compound & symmetry & system & functional & calculated band-gap energy [eV] & lab value \\
\hline
Ag1 Au6 Li1 & Cmmm, no. 65 & +1.5% uniaxial strain along [010] & BEEF-vdW & 0.00 & - \\
Ga1 Hg1 Ir1 Rh1 & F$\bar{4}$3m, no. 216 & - & DFT-HSE06 & 0.00 & - \\
Br2 Cl4 In1 K2 Li1 & P1, no. 1 & - & DFT-HSE06 & 4.52 & - \\
ilmenite-type CdSnO$_3$ & - & - & PBEsol+D3(BJ) & 1.10 & band gap 3.07 eV (ilmenite) \\